Q: What does r2SCAN+rVV10 give for a freestanding ZrO₂ membrane with (110) faces and 6 cation layers, derived from the tetragonal P42/nmc polymorph (top and bottom surfaces each with 1 additional O bonded as peroxide per 26 Å² in-plane cell, indices in the 3.6 × 3.6 × 5.2 Å basis) (remark: the same calculation in HSE06 missed its lab check; it may have no barrier to the lower form; only metastable; the k-mesh can miss a band edge)?
A: The ionization energy from the bulk VBM averaged over both surfaces is 8.09 eV.

Task: estimate the one-shot HSE06 on r2SCAN+rVV10 orbitals and geometries result for a theta-Al₂O₃ (010) slab model (space group C2/m, 10 cation layers, no substrate) (Miller indices referred to a 11.8 × 2.9 × 5.6 Å cell, clean surface) (remark: this method missed its lab check; the k-mesh can miss a band edge).
Answer: ionization energy from the bulk VBM averaged over both surfaces 8.40 eV

Task: estimate the one-shot HSE06 on r2SCAN+rVV10 orbitals and geometries result for a free-standing (100) film of 6 cation layers cut from brookite (Pbca) TiO2 (indexed on a 9.2 × 5.4 × 5.1 Å cell, in-plane lattice relaxed, with areas as cut, bare) (remark: this method missed its lab check; the k-mesh can miss a band edge).
Answer: ionization energy from the bulk VBM averaged over both surfaces 8.80 eV

Q: What does one-shot HSE06 on r2SCAN+rVV10 orbitals and geometries give for a free-standing (110) film of 8 cation layers cut from tetragonal (P42/nmc) HfO2 (indexed on a 3.6 × 3.6 × 5.2 Å cell, with 2 × (O replaced by 2 F) on each face per 26 Å² cell) (remark: not checked against measurements; it may have no barrier to the lower form; only metastable; the k-mesh can miss a band edge)?
A: The ionization potential (IP) at the face with the higher vacuum level is 8.73 eV, the IE (lower-E_vac face) is 8.70 eV, the depth of the conduction band minimum below the higher of the two surface vacuum levels is 2.45 eV, the electron affinity of the surface with the lower vacuum level is 2.42 eV and the calculated band-gap energy (counting any surface states) is 6.28 eV.